compound	symmetry	system	functional	remark	result
sphalerite-type GaN with In occupying 41.7% of the cation sublattice	-	zero pressure, one Ga28In20N48 SQS	r²SCAN+rVV10	not checked against measurements	a-axis lattice constant 4.692 angstrom
wurtzite GaN with Ca on 8.33% of the cation sites and Ta on 4.17% of the cation sites	-	stress-free, one quasi-random Ga42Ca4Ta2N48 cell	LDA	not checked against measurements	a-axis lattice constant 3.213 angstrom; c-axis lattice parameter 5.183 angstrom
polar orthorhombic (Pca21) HfO2 with Ca on 3.12% of the cation sites and compensating vacancies on 1.56% of the O sites	-	(001) thin film under 0% biaxial strain, one quasirandom Hf31CaO63 supercell	PBEsol	not checked against measurements	a-axis lattice constant 5.232 angstrom; b-axis lattice constant 5.021 angstrom; c-axis lattice parameter 5.062 angstrom
zinc-blende-type GaN alloyed with Mg and Zr at cation fractions of 16.7% and 16.7%, respectively	-	zero pressure, one Ga32Mg8Zr8N48 SQS	r²SCAN+rVV10	not checked against measurements	a-axis lattice constant 4.606 angstrom
polar orthorhombic (Pca21) HfO2 with Ba on 6.25% of the cation sites and compensating vacancies on 3.12% of the O sites	-	zero pressure, one Hf30Ba2O62 SQS	PBEsol	not checked against measurements	a-axis lattice constant 5.273 angstrom; b-axis lattice constant 5.016 angstrom; c-axis lattice parameter 5.102 angstrom
wurtzite Al0.67Sc0.33N with substitutional Mg on 12.5% of cations, charge-compensated by N vacancies on 4.17% of the N sublattice	-	zero pressure, one Al26Sc16Mg6N46 SQS	LDA	not checked against measurements	a-axis lattice constant 3.322 angstrom; c-axis lattice parameter 4.783 angstrom
wurtzite AlN with Y on 8.33% of the cation sites, with the dopants confined to every second basal plane	-	stress-free, Al44Y4N48 cell	PBEsol	not checked against measurements	a-axis lattice constant 3.172 angstrom; c-axis lattice parameter 5.032 angstrom
GaN:Y (8.33 cat%), layered hexagonal structure with the layers fixed flat	-	in-plane lattice fixed to that of wurtzite (0001) at +1% biaxial strain, one Ga44Y4N48 special quasirandom structure	LDA	not checked against measurements	a-axis lattice constant 3.238 angstrom; c-axis lattice parameter 4.931 angstrom
wurtzite GaN co-doped with Li (12.5% of cation sites) and Zr (25% of cation sites)	-	zero pressure, one Ga30Zr12Li6N48 SQS	PBEsol	not checked against measurements	a-axis lattice constant 3.332 angstrom; c-axis lattice parameter 5.105 angstrom
polar orthorhombic (space group No. 29) ZrO2 with Si on 3.12% of cation sites and uncompensated V_O on 3.12% of the O sublattice	-	zero pressure, one Zr31SiO62 SQS	PBEsol	not checked against measurements	a-axis lattice constant 5.252 angstrom; b-axis lattice constant 5.035 angstrom; c-axis lattice parameter 5.031 angstrom
zinc blende AlN with Zn on 12.5% of the cation sites and Ti on 12.5% of the cation sites	-	stress-free, one quasi-random Al36Zn6Ti6N48 cell	r²SCAN+rVV10	not checked against measurements	a-axis lattice constant 4.418 angstrom
polar orthorhombic (Pca21) HfO2 with Ba on 3.12% of the cation sites and compensating vacancies on 1.56% of the O sites	-	(001) thin film under -1% biaxial strain, one quasirandom Hf31BaO63 supercell	LDA	not checked against measurements	a-axis lattice constant 5.150 angstrom; b-axis lattice constant 4.929 angstrom; c-axis lattice parameter 5.058 angstrom
Zr-substituted wurtzite Al0.75Sc0.25N (cation-site fraction 18.8%) with compensating cation vacancies (cation-site fraction 6.25%)	-	zero pressure, one Al24Sc12Zr9N48 SQS	LDA	not checked against measurements	a-axis lattice constant 3.419 angstrom; c-axis lattice parameter 4.546 angstrom
BaTiO3 crystallized in a perovskite lattice	-	(111) epilayer with -2% biaxial strain, sp. gr. R3m, pseudocubic a ≤ b ≤ c	LDA	not checked against measurements	a-axis lattice constant 3.909 angstrom; b-axis length 3.909 angstrom; c-axis lattice constant 3.909 angstrom; Vf.u. 59.69 Å^3; mean octahedron–anion–octahedron bond angle 176.0 °; largest departure of a unit-cell angle from 90° 1.2 °
La-doped rocksalt Al0.83Sc0.17N with 8.33% of the cation sites substituted	-	zero pressure, one Al36Sc8La4N48 SQS	PBEsol	not checked against measurements	a-axis lattice constant 4.279 angstrom
wurtzite AlN co-doped with Zn (6.25% of cation sites) and W (2.08% of cation sites)	-	zero pressure, one Al44Zn3WN48 SQS	PBEsol	not checked against measurements	a-axis lattice constant 3.131 angstrom; c-axis lattice parameter 5.001 angstrom
wurtzite GaN with 33.3% Nd on the cation sublattice	-	zero pressure, one Ga32Nd16N48 SQS	r2SCAN	not checked against measurements	a-axis lattice constant 3.433 angstrom; c-axis lattice parameter 5.459 angstrom
Rb4Au7Sn2	R-3m	-	r2SCAN	-	a (hexagonal axes) 6.853 angstrom; c_hex 29.185 angstrom
(Ca, Ta) co-doped layered hexagonal GaN with 4.17% Ca and 2.08% Ta on the cation sites, layers held flat	-	zero pressure, one Ga45Ca2TaN48 SQS	LDA	not checked against measurements	a-axis lattice constant 3.315 angstrom; c-axis lattice parameter 4.645 angstrom
wurtzite GaN co-doped with Zn (16.7% of cation sites) and Ti (16.7% of cation sites)	-	(0001) thin film under -2% biaxial strain, one quasirandom Ga32Zn8Ti8N48 supercell	LDA	not checked against measurements	a-axis lattice constant 3.117 angstrom; c-axis lattice parameter 5.215 angstrom
wurtzite ZnO with Sn on 4.17% of the cation sites and compensating vacancies on 4.17% of the cation sites	-	stress-free, one quasi-random Zn44Sn2O48 cell	r²SCAN+rVV10	not checked against measurements	a-axis lattice constant 3.256 angstrom; c-axis lattice parameter 5.114 angstrom
a (100) superlattice of anatase TiO2 and SnO2	-	1 and 1 cation planes in turn, stress-free, space group Pmma, the ideal anatase cell's axes	PBEsol	not checked against measurements	a-axis lattice constant 3.828 angstrom; b-axis length 3.907 angstrom; c-axis lattice constant 10.090 angstrom; Vf.u. 37.73 Å^3
polar orthorhombic (Pca21) Hf0.5Zr0.5O2 with Si on 6.25% of the cation sites	-	(111) film at -1% biaxial strain, one quasi-random Hf15Zr15Si2O64 cell	PBEsol	not checked against measurements	a-axis lattice constant 5.270 angstrom; b-axis lattice constant 4.983 angstrom; c-axis lattice parameter 5.012 angstrom
TiO2/ZrO2 superlattice (rutile phase, (001) stacking)	-	5 and 1 cation planes in turn, stress-free, space group Cmcm, the ideal rutile cell's axes a ≤ b	LDA	not checked against measurements; the rutile cell can't hold a distortion that may lower it	a-axis lattice constant 4.598 angstrom; b-axis length 4.598 angstrom; c-axis lattice constant 2.975 angstrom; Vf.u. 31.45 Å^3; largest departure of a unit-cell angle from 90° 0.5 °